We ran Hartree-Fock on LiNbO2 [P63/mmc] (-3.6% uniaxial strain along [11-20], other dimensions held) and found that its computed E_g^dir is 8.229 eV.
When MgV2O2F8 [C2/m] (+1% biaxial strain in the (001) plane) is calculated with HSE06+D3, the computed E_g^dir is 5.491 eV, the ΔE vs. the undeformed cell is 0.358 meV/atom and the average in-plane stress (tensile positive) is 0.796 GPa.
We ran PBE0-1/3 on Pb2LiCuS2F2 [P-4m2] and found that its computed E_g^dir is 3.252 eV.
When Ga5AlSb3As3 [P3m1] is calculated with revPBE0 (remark: doubtful), the computed E_g^dir is 0.930 eV.
We ran HSE06 hybrid DFT on rhombohedral BaBiO3 [R-3] (-3% uniaxial strain along [0001], other dimensions held) and found that its computed E_g^dir is 2.112 eV, its ΔE vs. the undeformed cell is 9.417 meV/atom and its uniaxial tensile stress (negative in compression) is -5.641 GPa.
We ran r2SCAN meta-GGA on Kr [Im-3m] (P = 2 GPa) and found that its computed E_g^dir is 8.182 eV. As measured, Kr (solid, Fm-3m) at ambient pressure has a band gap of 11.6 eV (single crystal).
We ran r2SCAN meta-GGA on Pb3ZnS4 [P-43m] (on the lattice of Pb3ZnSe4) and found that its computed E_g^dir is 1.699 eV.
When HfSn2S4Se2 [P-3m1] is calculated with DFT-LDA, the computed E_g^dir is 1.097 eV.
We ran DFT (PBEsol) on Li2BaSiO4 [I-42m] ((100) biaxial strain, ε = -1%) and found that its computed E_g^dir is 4.793 eV.
When orthorhombic AgCNS is calculated with LAK, the computed E_g^dir is 2.805 eV.
When SiGe7 [P-4m2] (+1.5% strain applied along the [001] axis) is calculated with M06, the computed E_g^dir is 1.190 eV.
When Mg2TaN3 [C2/m] is calculated with DSH, the computed E_g^dir is 2.824 eV.